Simulation summary

According to the RPA on the rivals' mixture (on r²SCAN's orbitals), monoclinic Pt$_2$Ni$_4$W$_3$ in C2/m has a RPA energy with respect to decomposition products of 24 meV per atom.